[GGA-PBE] Ti5NiBPbSi (space group Pm) (remark: doubtful: it includes the strain energy of another functional's geometry): ΔH_mix relative to Ti5NiBSi2 (Amm2) and Ti5NiBPb2 (Amm2) = 19.31 meV/atom